Calculated properties

DFT (PBE) run on Co2Ni2SiGe3 (P1), superlattice with 2/2 periodicity finished: mean distance from Co to its 10 nearest neighbours = 2.547 Å